DFT results

Ag(NH₃)CN [Pbcm]
functional: r2SCAN+rVV10
hole effective mass along c: 0.33 m0
b-axis hole effective mass: 1.4 m0
a-axis hole mass m_h,a: 6.0 m0

C₈H₇ClO₂ [P2₁/c]
functional: r2SCAN+rVV10
conduction-band density-of-states effective mass: 6.7 m0
N_c at 300 K: 4.3e+20 cm^-3
energy distance from the lowest conduction band to the next: 0.00 eV
hole effective mass: 9.9 m0
density of states effective mass of holes: 7.5 m0
N_v at 300 K: 5.2e+20 cm^-3